## monoclinic HfO2 (P21/c), Ta on Hf's site next to interstitial H, charge -1, spin 1/2, about C1 symmetry, nucleus: Hf with 7 O at 2.06 to 2.23 Å, 3.95 Å from the atom with the most spin
DD-PBE0 on HSE06 geometries results
remark: hardly checked against measurements for such a metal; the isotropic part lacks core polarization
¹⁷⁷Hf isotropic hyperfine parameter a_iso: 6.78 MHz
¹⁷⁷Hf dipolar HFC A_dip (A∥ = A_iso + 2A_dip): 0.42 MHz